Calculated properties

1. rhombohedral YSc4N5 [R-3m]: PET-OMAD-S (machine-learned potential) lowest optical phonon at the zone centre (negative if imaginary) 116.3 cm⁻¹
2. orthorhombic HfTi2NbSi4 [Pmmm]: PET-OMAD-S (machine-learned potential) lowest optical phonon at the zone centre (negative if imaginary) -49.50 cm⁻¹
3. 4H-SiC [P63mc], -1.6% uniaxial strain along [0001]: PET-OMat-S (machine-learned potential) lowest optical phonon at the zone centre (negative if imaginary) 191.5 cm⁻¹
4. alpha-NiS, +2% uniaxial deformation along [1-100]: GGA-PBEsol lowest optical phonon at the zone centre (negative if imaginary) 72.48 cm⁻¹
5. Au4NF [P-43m], at 10 GPa: PW91 lowest optical phonon at the zone centre (negative if imaginary) 35.57 cm⁻¹
6. hexagonal AlWN2 [P-6m2]: PET-OMAD-S (machine-learned potential) lowest optical phonon at the zone centre (negative if imaginary) -131.4 cm⁻¹
7. hexagonal Y2ScAlO6 [P-6m2], +1% (0001) biaxial strain: r²SCAN lowest optical phonon at the zone centre (negative if imaginary) 106.2 cm⁻¹
8. tetragonal RuPdZnPb [P4mm], -0.8% (001) biaxial strain: PET-MAD-S 1.6 (machine-learned potential) lowest optical phonon at the zone centre (negative if imaginary) 81.56 cm⁻¹